First-principles data

HSE06+D3(BJ) gives a two-dimensional structure of Pt4S3Se3Te2 (Cm, monoclinic) (1L) a theoretical direct gap Eg,dir of 0.838 eV.